Q: What does r²SCAN+U give for Be4NiO5 [Pca21, orthorhombic]?
A: The net magnetic moment μ is 0.0 Bohr magnetons per atom.

Task: estimate the diffusion Monte Carlo on cohesion (with LDA's fixed nodes) result for BaSr2O3 [P-3m1, trigonal].
Answer: E_coh (DMC) 5.14 eV/atom

Q: What does r2SCAN give for KCr3Si2O9 [P63/mmc, hexagonal]?
A: The E_form is -2.6 eV/atom.

Q: What does r²SCAN+rVV10 give for GaCrMoTe4 [P3, trigonal]?
A: The E_form is -0.3 eV/atom.

Q: What does r2SCAN give for ReBe2 [P6/mmm, hexagonal]?
A: The G-modulus is 173 GPa and the elastic modulus (E) is 414 GPa.

Q: What does r2SCAN give for Sc2Ge5 [Pmm2, orthorhombic]?
A: The net magnetic moment μ is 0.0 Bohr magnetons per atom.

Q: What does r2SCAN give for Co2BeB(20-23) surface [P-6m2, hexagonal]?
A: The surface energy is 2.2 J m-2.

Task: estimate the r2SCAN result for CaFe4N4 [I4/m].
Answer: net magnetic moment μ 0.0 Bohr magnetons per atom

Q: What does r²SCAN+rVV10 give for CrIr2O7 [Immm, orthorhombic] (remark: the magnetic order is undecided)?
A: The net magnetic moment μ is 0.1 Bohr magnetons per atom.

Q: What does AFQMC on cohesion (with the RPA's size correction) give for ZnZrN2 [P63mc, hexagonal]?
A: The E_coh (AFQMC) is 5.43 eV/atom and the ratio of the correlation contribution to the total cohesive energy is 44 %.

Q: What does r²SCAN+U give for CuMnBO3 [P1, triclinic]?
A: The theoretical Eg^dir is 1.94 eV.

Q: What does r²SCAN+U+rVV10 give for NiIrCl5 [C2/c, monoclinic]?
A: The V/N is 21 Å³ per atom.

Task: estimate the r²SCAN+rVV10 result for Sn2BiF [P1, triclinic].
Answer: volumetric mass density 6.85 g cm⁻³, decomposition energy ΔEd (compound minus competing phases) 18 meV atom⁻¹, crystal binding energy relative to isolated atoms 3.49 eV/atom and DOS(EF) 0.03 per eV per atom

Task: estimate the r2SCAN result for GaGe3N5 [P63/mmc, hexagonal].
Answer: E_form -0.1 eV/atom

Task: estimate the r2SCAN result for Cr2TiCN2 [P-3m1, trigonal].
Answer: V/N 9 Å³ per atom

Task: estimate the PBEsol+DMFT at 600 K with J = 0.35 eV and a fixed double counting, paramagnetic result for full-Heusler Co2CrSi (j: 0.35, double counting: fixed, bands: pbesol, kelvin: 600).
Answer: band gap of the paramagnetic state from DMFT 0.0 eV, DMFT mass enhancement 1.68, DMFT electronic specific heat coefficient per formula unit 39.9 mJ/(mol K²), largest screened local moment along one axis from paramagnetic DMFT 0.84 μB and maximum DMFT instantaneous local moment √⟨m_z²⟩ 1.93 μB